Calculated properties

compound; symmetry; system; method; remark; result
Pb3CdSe4; No. 12; (010)-plane biaxial strain: -2.25%; SevenNet-0 (machine-learned potential); -; "energy relative to the unstrained structure 6.584 meV per atom; half-trace of the in-plane stress tensor (compression negative) -1.732 GPa"
YSc3In2N6; No. 156; -; PBEsol; without LO-TO splitting; highest Γ-point phonon frequency 614 cm-1
OsPd5; No. 65; -; PBEsol; -; V/N 14 Å3/atom
CoAlGe; No. 129; (110)-plane biaxial strain: -1%; r2SCAN; -; minimum optical phonon frequency ω_min at the Γ point (imaginary modes negative) 147.4 cm-1
SrCaPtCu; No. 216; lattice parameters set to SrCaPtAu values; SG4; -; "N(E) within ~0.2 eV of E_F 0.530 states/eV per atom; Fermi-surface average of v_F 5.923 10⁵ m/s"
ordered Hg0.25Zn0.75Te; No. 8; -; PBEsol; -; ΔE_f -0.3 eV per atom
BaVF6; R-3m; -; r²SCAN-L; -; largest single-site spin moment (m_max) 0.937 μ_B
KNa2YCl6; No. 146; -; PET-OMAD-S (machine-learned potential); -; V/N 28 Å3/atom
Sn2Si2CGe3; No. 38; -; HSE06; -; ΔE_f 0.4 eV per atom
Ge2BiGaSe5; No. 8; -; PBEsol; without LO-TO splitting; highest Γ-point phonon frequency 249 cm-1
VPd; No. 129; -; r2SCAN; -; V/N 14 Å3/atom
1T-VS2; P-3m1; +2.25% shear strain between [11-20] and [0001]; optB86b-vdW; -; calculated bandgap energy 0.0 eV